Computed values

[DFT-PBEsol] polar orthorhombic (Pca21) Hf₀.₅Zr₀.₅O₂ with Pr on 12.5% of the cation sites and compensating vacancies on 3.12% of the O sites, mechanically free, single Hf₁₄Zr₁₄Pr₄O₆₂ SQS, monodomain, long axis as 1, polarization as 3, sign of P taken from the fluorite reference (remark: not checked against measurements): elastic stiffness constant C11 = 300 GPa, elastic stiffness constant C22 = 347 GPa, elastic stiffness constant C33 = 349 GPa, elastic stiffness constant C23 = 127 GPa, elastic stiffness constant C13 = 110 GPa, elastic stiffness constant C12 = 135 GPa
[hybrid DFT (HSE06)] (Zn, Mo)-codoped w-GaN with Zn on 37.5% and Mo on 12.5% of cation sites, σ = 0, monodomain, single SQS configuration, Ga₂₄Zn₁₈Mo₆N₄₈ (remark: not checked against measurements; only r2SCAN+rVV10 found the lowest electronic state): elastic stiffness constant C11 = 261 GPa, elastic stiffness constant C12 = 110 GPa, elastic stiffness constant C13 = 81 GPa, elastic stiffness constant C33 = 238 GPa, elastic stiffness constant C44 = 66 GPa
[DFT-PBEsol] polar orthorhombic (Pca21) Hf₀.₅Zr₀.₅O₂ with Tb on 18.8% of the cation sites and compensating vacancies on 4.69% of the O sites, mechanically free, single Hf₁₃Zr₁₃Tb₆O₆₁ SQS, monodomain, long axis as 1, polarization as 3, sign of P taken from the fluorite reference (remark: not checked against measurements; the polar phase is strongly distorted; a more distorted form of the stress-free polar phase is lower): elastic stiffness constant C11 = 304 GPa, elastic stiffness constant C22 = 364 GPa, elastic stiffness constant C33 = 351 GPa, elastic stiffness constant C23 = 131 GPa, elastic stiffness constant C13 = 102 GPa, elastic stiffness constant C12 = 132 GPa
[DFT (r2SCAN)] polar orthorhombic (Pca21) Hf0.5Zr0.5O2 with La on 6.25% of the cation sites and H on 3.12% of the anion sites, stress-free, one quasi-random Hf15Zr15La2O62H2 cell, single domain, axis 1 the long one and 3 along the polarization as counted from fluorite (remark: not checked against measurements): elastic stiffness constant C11 = 338 GPa, elastic stiffness constant C22 = 372 GPa, elastic stiffness constant C33 = 367 GPa, elastic stiffness constant C23 = 125 GPa, elastic stiffness constant C13 = 101 GPa, elastic stiffness constant C12 = 133 GPa
[DFT (LDA)] cation-codoped polar orthorhombic HfO₂ containing Ca (3.12% of cation sites) and Mo (3.12% of cation sites), mechanically free, single Hf₃₀CaMoO₆₄ SQS, monodomain, long axis as 1, polarization as 3, sign of P taken from the fluorite reference (remark: not checked against measurements): elastic stiffness constant C11 = 404 GPa, elastic stiffness constant C22 = 402 GPa, elastic stiffness constant C33 = 385 GPa, elastic stiffness constant C23 = 136 GPa, elastic stiffness constant C13 = 127 GPa, elastic stiffness constant C12 = 162 GPa
[DFT (LDA)] polar orthorhombic (Pca21) Hf₀.₂₅Zr₀.₇₅O₂ with Y on 6.25% of the cation sites and compensating vacancies on 1.56% of the O sites, mechanically free, single Zr₂₃Hf₇Y₂O₆₃ SQS, monodomain, long axis as 1, polarization as 3, sign of P taken from the fluorite reference (remark: not checked against measurements): elastic stiffness constant C11 = 387 GPa, elastic stiffness constant C22 = 384 GPa, elastic stiffness constant C33 = 374 GPa, elastic stiffness constant C23 = 132 GPa, elastic stiffness constant C13 = 131 GPa, elastic stiffness constant C12 = 164 GPa